Q: What does GGA-PBE give for ScNi3Si2 (P6/mmm)?
A: The energy of formation is -0.70 eV per atom.

Task: estimate the r²SCAN result for Sm3PbN (Pm-3m).
Answer: energy of formation -1.09 eV per atom

Q: What does r2SCAN+U give for Na2CoTiO4 (P2/c)?
A: The energy of formation is -2.32 eV per atom.

Q: What does r2SCAN+U+rVV10 give for Cs3Mn2F9 (C2)?
A: The energy of formation is -2.95 eV per atom.

Task: estimate the r2SCAN+rVV10 result for SbSeI (P3m1).
Answer: energy of formation -0.32 eV per atom
Measurements on SbSeI (Pnma) find a formation enthalpy of -22.3 kcal/mol, or -0.322 eV/atom (vapour pressure measurement).

Q: What does r2SCAN+rVV10 give for monoclinic NiTa2Se5?
A: The energy of formation is -0.83 eV per atom.

Task: estimate the r²SCAN result for LiVH2 (C2/m).
Answer: energy of formation -0.24 eV per atom

Q: What does r2SCAN+U give for Fe2O3 (P-1)?
A: The energy of formation is -1.64 eV per atom.
Experiment gives Fe2O3 (hematite, R-3c) a formation enthalpy of -196.5 kcal/mol (298 K).

Task: estimate the r2SCAN+U result for CoF4 (P-1).
Answer: energy of formation -1.65 eV per atom

Task: estimate the r2SCAN+rVV10 result for CsAu4Sb2 (Pbam).
Answer: energy of formation -0.20 eV per atom

Task: estimate the GGA-PBE result for Ba3CdS4 (I-43m).
Answer: energy of formation -1.63 eV per atom

Task: estimate the r2SCAN+rVV10 result for Mn3FeTe4 (I-42m).
Answer: energy of formation -0.37 eV per atom

Q: What does r2SCAN+rVV10 give for NbWS (P4/nmm)?
A: The energy of formation is -0.59 eV per atom.

Q: What does r2SCAN+rVV10 give for Cs2TeAt6 (Fm-3m)?
A: The energy of formation is -0.79 eV per atom.

Q: What does r2SCAN+U give for Li5Fe3F12 (P1)?
A: The energy of formation is -2.86 eV per atom.

Task: estimate the GGA-PBE result for NiS3 (P21).
Answer: energy of formation -0.19 eV per atom